Task: estimate the HSE06 + SOC result for C for Ge in the film (site 1, with 5 Ti and 1 Ge as neighbours) at a contact of amorphous Ti0.50(Si,Ge)0.50 on Si0.5Ge0.5, sample 13.
Answer: segregation energy from the bulk -0.6 eV and shift of the electron barrier 0.206 eV